Simulation summary

According to r²SCAN+D3(BJ), triclinic Ga3Al2B10P15 (P1) (long dopant–dopant distance) (remark: doubtful: the reference from which the result counts may be unsound) has a pairwise interaction energy ΔE_int (positive = repulsive) of -0.054 eV.
According to HISS, rhombohedral Pt3Ag (R-3m) has a calculated E_g of 0.00 eV.
At the r2SCAN meta-GGA level, a neutral Pd vacancy in monoclinic Sr3Pd2As3 (P21/m) (supercell size: 32 atoms) shows a DOS within ~0.4 eV of E_F of 0.344 states/eV per atom.
According to PET-OMat-S (machine-learned potential), Hf4AlC2Te (P-6m2) has a formation energy from the elements of -0.77 eV atom⁻¹.
At the DFT (PBEsol) level, Y at the Ra position in tetragonal RaAl2Te4 (I422) (on 1 of 4 sublattice sites) (remark: doubtful) shows a ΔE_sub of 1.89 eV.
According to r²SCAN+SOC, the (100) face of tetragonal LaPtRhGe2 (P4/nmm) (6.4 Å slab) has a DOS within ~0.2 eV of E_F of 0.717 states/eV per atom.
According to MS0, Mg at the Zn position in zinc-blende ZnS (F-43m) (on 1 of 16 sublattice sites) (remark: doubtful: it includes the strain energy of another functional's geometry) has a ΔE_sub of -1.49 eV.
At the DFT (PBEsol) level, P at the Te position (next to 3 Cr and 1 Mn) in rhombohedral Cr3Mn3Te8 (R-3m) (on 1 of 16 sublattice sites) shows a ΔE_sub of 0.32 eV.